r2SCAN+rVV10 gives the etch step (*O)3Si(OSi(CH3)3) + H2O(g) → (*O)3Si(OH) + Si(CH3)3(OH)(g) (H2O replacing OSi(CH3)3) on silylated a-SiO2 (OSiMe3: 2.1 nm⁻², OH: 2.1 nm⁻²) (Si site with initial Si-O bond lengths of 1.59, 1.61, 1.65 and 1.65 Å, cleavage of the 1.59 Å bond, 1.45 nm² surface cell) (remark: one patch of a glass that a learned potential made; one site of one small amorphous model; charges from the smooth valence density) an atoms-in-molecules charge on the reacting silicon atom in the transition structure of 3.24 e and an atoms-in-molecules charge on the reacting hydrogen atom in the transition structure of 0.66 e.
r2SCAN ΔSCF on HSE06 geometries gives a Hf atom (bonded to 5 O at 1.94 to 2.41 Å and 1 F at 1.99 Å; bonded to the added F; 0.6 Å into the amorphous HfO2 from the interface) at an O vacancy with added F (charge +1; 1.1 Å into the amorphous InGa3Zn2O8 from the interface) in a stack of amorphous InGa3Zn2O8 capped with amorphous HfO2 (remark: atoms' shifts narrowly missed their lab check; one small model of the interface; includes a wider rearrangement of the stack; the frozen core made Hf's shifts 21% too large in test molecules) a Hf 4f chemical shift from the average binding energy in the bulk-like region of the amorphous HfO2 in the absence of the defect of 0.30 eV.